DFT results

crystal & space group & case & functional & remark & result \\
\hline
orthorhombic PbN3Br(010) surface & Pnma, no. 62 & film 8.4 angstroms in thickness & PBEsol & - & calculated band gap Eg 2.75 eV \\
orthorhombic TiPt2 & Immm, no. 71 & - & r²SCAN+SOC & doubtful: it includes the strain energy of another functional's geometry & formation energy per atom -0.92 eV per atom \\
monoclinic Sn2HgO2Cl2 & C2/m, no. 12 & - & MS1 & - & volume 23.3 Å³ per atom \\
triclinic RhSnS & P-1, no. 2 & Se(S) center, 1/12 substitution & r²SCAN & - & substitutional energy 0.24 eV \\
orthorhombic H2HgNCl & Pmma, no. 51 & neutral H(i) center, 40-atom cell, chemical potentials of the pure elements & rVV10 & - & E_form 0.48 eV \\
cubic ScCo4Au & F-43m, no. 216 & neutral Au(Co) center, 24-atom cell, chemical potentials of the pure elements & r²SCAN & - & E_form 0.20 eV \\
ordered inverse spinel Zn2TiO4 & - & Hf(Ti) center, 1/4 substitution & r²SCAN & - & unit-cell edge length a 6.044 Å; cell length c 8.439 Å; doped-site bond distance d_avg, averaged over the 6 nearest neighbours 2.075 Å; ΔV/V (per-atom volumes) 2.212 % \\
Ti3SiO8 & P2/m & neutral Ti vacancy (site 1 of 2), 48-atom cell, from the pure elements & HSE06 & doubtful: it includes the strain energy of another functional's geometry & E_form 15.98 eV \\
rhombohedral RaGa2Br6 & R3, no. 146 & atomically thin sheet, 4 monolayers & HSE06+D3(BJ) & - & calculated Eg (direct) 4.120 eV \\
tetragonal SrZnBiSb(100) surface & I4/mmm, no. 139 & film 9.0 angstroms in thickness & r²SCAN+SOC & doubtful: it includes the strain energy of another functional's geometry & surface energy per unit area 0.46 J m⁻² \\
anticotunnite Mg2Si & - & - & HSE06 & - & DOS within ~0.4 eV of EF 0.132 states/eV per atom \\
trigonal Y2Rh3PdIn2 & P3m1, no. 156 & neutral In(Pd) center, 32-atom supercell & r²SCAN & - & average displacement of first-nearest-neighbor atoms away from the defect site 0.045 Å; largest displacement magnitude among host-lattice atoms 0.183 Å \\
trigonal La3BiSe2 & P-3m1, no. 164 & - & PBEsol & - & C33 90.92 GPa; C44 56.69 GPa; ν_VRH 0.286; polycrystalline longitudinal sound velocity 3.934 km/s; speed of sound (shear waves, polycrystal) 2.153 km/s; ΘD (elastic) 230.6 K \\
orthorhombic Li3ClI2 & Imm2, no. 44 & - & revTPSS & - & orientationally averaged effective hole mass (harmonic average) 1.089 m₀ \\
trigonal Zr3PtNi2Zn3 & P31m, no. 157 & neutral Zr(Ni) center, 27-atom cell, chemical potentials of the pure elements & PET-OMat-S (machine-learned potential) & - & E_form 2.83 eV \\
CuGaAl & P4/nmm & - & PBEsol & - & B0 99 GPa \\